Computed values

Compound & Space group & System & Theory & Remark & Result \\
\hline
AlBN2 & R3m & (11-20) surface, 8.5 Å film & LAK & - & EA 2.23 eV \\
orthorhombic Ga4NP2Sb & Fmm2 & - & PET-MAD-S 1.6 (machine-learned potential) & - & V/N 19.2 Å3/atom \\
trigonal CaIr2O6 & P-31m & - & HSE06 & - & net magnetic moment μ 0.44 μ_B/atom \\
rhombohedral MgCN2(11-20) surface & R-3m & 9.8 Å thick film & SCAN & - & ionization energy 5.68 eV \\
triclinic Na3LiWO5(110) surface & P-1 & 8.7 Å thick film & GAM & - & ionization energy 4.82 eV \\
tetragonal Cs2MoOCl5(100) surface & I4mm & 10.7 Å thick film & r2SCAN & - & net magnetic moment μ 0.11 μ_B/atom \\
trigonal Cd5HgSe6 & P31m & Zn-on-Cd substitution (ZnCd) (site 2 of 2), 1 in every 15 substituted & HSE12 & - & calculated largest energy gap near the Fermi level 1.757 eV; calculated electronic gap between occupied and empty levels 1.757 eV \\
monoclinic Ge6Si5C3 & Cm & neutral C vacancy (VC) (next to 1 Ge and 3 Si), 28-atom supercell & r2SCAN & - & average displacement of first-nearest-neighbor atoms away from the defect site -0.188 Å; maximum host-atom displacement Δr_max 1.170 Å \\
CsSnFBr2 & P21/m & (010) surface, 10.9 Å film & HSE06 & - & EA 2.34 eV \\
Na2Ba2UO2S4 & P-1 & P substituting for O, 1 in 6 & HSE06 & - & calculated electronic gap between occupied and empty levels 1.491 eV; cell spin magnetic moment 1 Bohr magnetons; max. atomic spin moment m_s 1.187 Bohr magnetons \\
hexagonal TiVInC & P63mc & neutral In vacancy (Vac_In), 32-atom supercell & r²SCAN+D3(BJ)-ATM & doubtful: the cells may be in different spin or electronic states, so their differences needn't come from the stated change & density of states within about 0.4 eV of the Fermi energy 0.513 states/eV per atom; cell spin magnetic moment 5.299 Bohr magnetons \\
Ir4Ni & I4/m & (100) surface, 11.9 Å film & PBEsol & - & WF 5.09 eV \\
Ti3Sb & I4/mcm & (101) surface, 4.6 Å film & PBEsol & - & density of states within about 0.2 eV of the Fermi energy 1.140 states/eV per atom \\
trigonal Mg6Rh2Pd(10-10) surface & P-3m1 & 7.8 Å thick film & r2SCAN & - & surface energy σ 1.40 J m⁻² \\
monoclinic TaWSSe3 & Cm & Sb-on-Se substitution (SbSe) (site 1 of 6), 1 in every 12 substituted & BEEF-vdW & - & density of states within about 0.4 eV of the Fermi energy 0.325 states/eV per atom \\
orthorhombic Cd2HgS2Te(100) surface & Imm2 & 12.9 Å thick film & HSE06 & - & EA 4.14 eV \\